Computed values

r²SCAN+rVV10 predicts that amorphous Ta74Mg19Al7 oxide (remark: a learned potential made the glass) has a high-frequency relative permittivity (ε$_{∞}$) of 4.01 and a relative permittivity ε$_{r}$ (static) of 17.8.

r²SCAN+rVV10 gives amorphous SnO$_{2}$–Al$_{2}$O$_{3}$ (76.5 mol% SnO$_{2}$, 23.5 mol% Al$_{2}$O$_{3}$) (remark: a learned potential made the glass; this method failed its lab check; its conductivities tend to be low) an Allen-Feldman thermal conductivity at 600 K of 1.04 W/(m K).